With r²SCAN, we obtain for PtAu₅ (Cmmm) a free-carrier plasma frequency of 7.63 eV, a vF,rms of 11.4 ×10⁵ m/s, a figure of merit ρ0λ of 9.75 ×10⁻¹⁶ Ω m², a ħω_p,min of 7.40 eV, a Drude plasma energy (maximum over directions) of 7.86 eV and a resistivity–mean free path product along the best axis of 9.08 ×10⁻¹⁶ Ω m².

With r²SCAN, we obtain for TiW₅ (Cmmm) a free-carrier plasma frequency of 5.85 eV, a vF,rms of 6.82 ×10⁵ m/s, a figure of merit ρ0λ of 10.6 ×10⁻¹⁶ Ω m², a ħω_p,min of 5.35 eV, a Drude plasma energy (maximum over directions) of 6.17 eV and a resistivity–mean free path product along the best axis of 9.51 ×10⁻¹⁶ Ω m².

Calculations on Y₁₁Ni₄In₉ (Cmmm) with r²SCAN yield a free-carrier plasma frequency of 2.51 eV, a vF,rms of 3.32 ×10⁵ m/s, a figure of merit ρ0λ of 28.8 ×10⁻¹⁶ Ω m², a ħω_p,min of 1.61 eV, a Drude plasma energy (maximum over directions) of 3.61 eV and a resistivity–mean free path product along the best axis of 14.9 ×10⁻¹⁶ Ω m².

With r²SCAN, we obtain for HoMnSi (Pnma) a free-carrier plasma frequency of 1.95 eV, a vF,rms of 1.84 ×10⁵ m/s, a figure of merit ρ0λ of 25.9 ×10⁻¹⁶ Ω m², a ħω_p,min of 1.71 eV, a Drude plasma energy (maximum over directions) of 2.24 eV and a resistivity–mean free path product along the best axis of 19.8 ×10⁻¹⁶ Ω m².

With r²SCAN, we obtain for ScCu4Sn (F-43m) a free-carrier plasma frequency of 4.08 eV, a vF,rms of 3.81 ×10⁵ m/s and a figure of merit ρ0λ of 12.3 ×10⁻¹⁶ Ω m².

With r²SCAN, we obtain for Sc₂Pd₃Zn (P-3m1) a free-carrier plasma frequency of 4.69 eV, a vF,rms of 5.38 ×10⁵ m/s, a figure of merit ρ0λ of 12.7 ×10⁻¹⁶ Ω m², a ħω_p,min of 4.54 eV, a Drude plasma energy (maximum over directions) of 4.99 eV and a resistivity–mean free path product along the best axis of 11.2 ×10⁻¹⁶ Ω m².

With r²SCAN, we obtain for Ba₂AuAl₄Si₃ (P-4m2) a free-carrier plasma frequency of 3.48 eV, a vF,rms of 6.04 ×10⁵ m/s, a figure of merit ρ0λ of 27.6 ×10⁻¹⁶ Ω m², a ħω_p,min of 1.41 eV, a Drude plasma energy (maximum over directions) of 4.15 eV and a resistivity–mean free path product along the best axis of 20.0 ×10⁻¹⁶ Ω m².

Calculations on ZrTaGa₂ (Pnma) with r²SCAN yield a free-carrier plasma frequency of 3.31 eV, a vF,rms of 4.34 ×10⁵ m/s, a figure of merit ρ0λ of 20.7 ×10⁻¹⁶ Ω m², a ħω_p,min of 2.78 eV, a Drude plasma energy (maximum over directions) of 4.16 eV and a resistivity–mean free path product along the best axis of 13.1 ×10⁻¹⁶ Ω m².